Computed values

Within DFT (PBEsol), Al5CuNi2Ti2 (space group P4/mbm, tetragonal) is found to have a formation energy from the elements of -0.44 eV per atom.

ordered AlTa0.5Nb0.5O4 (space group Cm, monoclinic) was studied in r2SCAN meta-GGA, where its formation energy from the elements equals -3.15 eV per atom.

Within SevenNet-l3i5 (machine-learned potential), AuV4SiC2 (space group P-6m2, hexagonal) is found to have a formation energy from the elements of -0.48 eV per atom.

Lu4SnGeTe2 (space group I-4) was studied in DFT (PBEsol), where its formation energy from the elements equals -0.40 eV per atom.

A two-dimensional (2D) nanosheet of VHf2S3Se3 (space group Cm, monoclinic) (1-layer) was studied in rVV10, where its formation energy from the elements equals -1.12 eV per atom.

GaCoRuTa (space group F-43m, cubic) was studied in DFT (PBEsol), where its formation energy from the elements equals -0.39 eV per atom.

Within TM, Zn2AuMg (space group I-4m2, tetragonal) (remark: doubtful: it includes the strain energy of another functional's geometry) is found to have a formation energy from the elements of -0.21 eV per atom.

SnLaMg (space group I4/mmm, tetragonal) was studied in r²SCAN+SOC, where its formation energy from the elements equals -0.71 eV per atom.

A two-dimensional (2D) nanosheet of ordered InSe0.75S0.25 (space group Pm, monoclinic) (1-layer) was studied in r²SCAN+D3(BJ), where its formation energy from the elements equals -0.63 eV per atom.

TaTi5In2 (space group I4/mmm) was studied in PET-OMAD-S (machine-learned potential), where its formation energy from the elements equals -0.15 eV per atom.

Sn2In2Mg5 (space group C2/m, monoclinic) was studied in DFT (PBEsol), where its formation energy from the elements equals -0.11 eV per atom.

AlB7N4P4 (space group Cm, monoclinic) was studied in r²SCAN+D3(BJ), where its formation energy from the elements equals -0.41 eV per atom.

Ba6Se4S (space group C2/m, monoclinic) was studied in PET-OMAD-S (machine-learned potential), where its formation energy from the elements equals -1.82 eV per atom.

BeK4P2 (space group R-3m, rhombohedral) was studied in r²SCAN+D3(BJ)-ATM, where its formation energy from the elements equals -0.52 eV per atom.

NiCaSi2 (space group P63/mmc, hexagonal) was studied in SevenNet-0 (machine-learned potential), where its formation energy from the elements equals -0.59 eV per atom.

Within DFT (PBEsol), ordered Mg0.2Zn0.8S0.8Te0.2 (space group R3m, rhombohedral) is found to have a formation energy from the elements of -0.81 eV per atom.

AuPt2Sr6 (space group P-31m, trigonal) was studied in r²SCAN+SOC (remark: doubtful: it includes the strain energy of another functional's geometry), where its formation energy from the elements equals -0.63 eV per atom.

Al2Cu8PtCo3 (space group Pm, monoclinic) was studied in HSE06 hybrid DFT (remark: doubtful: the cell isn't fully relaxed), where its formation energy from the elements equals -0.12 eV per atom.

Ta2YLaO8 (space group C2, monoclinic) was studied in vdW-DF-cx, where its formation energy from the elements equals -3.49 eV per atom.

Within HSE06 hybrid DFT, TiNbCN (space group I41md) (remark: doubtful: it includes the strain energy of another functional's geometry) is found to have a formation energy from the elements of -1.21 eV per atom.

Within HSE06 hybrid DFT, Ga4CoRu2Sc (space group R-3m, rhombohedral) (remark: doubtful: it includes the strain energy of another functional's geometry) is found to have a formation energy from the elements of -0.41 eV per atom.

Within rVV10, Bi2PoSe2 (space group R3m, rhombohedral) is found to have a formation energy from the elements of -0.31 eV per atom.

Hf4Zr2VSb2 (space group Amm2) was studied in OFR2, where its formation energy from the elements equals -0.36 eV per atom.

Within SevenNet-l3i5 (machine-learned potential), Ba2Au6Tl3In3 (space group Pm) is found to have a formation energy from the elements of -0.41 eV per atom.

Within DFT (PBEsol), BaSr3Se3Te (space group Immm) is found to have a formation energy from the elements of -1.94 eV per atom.

TiV5Pt2 (space group P-4m2) was studied in HSE06 hybrid DFT, where its formation energy from the elements equals -0.57 eV per atom.

NbVO5 (space group Pnma) was studied in r²SCAN+D3(BJ) (remark: doubtful: it includes the strain energy of another functional's geometry), where its formation energy from the elements equals -2.69 eV per atom.

Within DFT-LDA, a two-dimensional (2D) nanosheet of HfSeHBr (space group R3m, rhombohedral) (1-layer) (remark: doubtful: it includes the strain energy of another functional's geometry) is found to have a formation energy from the elements of -1.28 eV per atom.

Within DFT (PBEsol), SnAl2Te (space group I-42d, tetragonal) is found to have a formation energy from the elements of -0.06 eV per atom.

Within N12, Ga3Ni2Mn (space group P4/mmm, tetragonal) (remark: doubtful: it includes the strain energy of another functional's geometry) is found to have a formation energy from the elements of -0.44 eV per atom.

Within DFT (PBEsol), Pd4Sn (space group Fdd2) is found to have a formation energy from the elements of -0.37 eV per atom.

Within PET-MAD-S 1.6+D3(BJ) (machine-learned potential), ordered GeTe0.75S0.25Se (space group P1, triclinic) is found to have a formation energy from the elements of -0.21 eV per atom.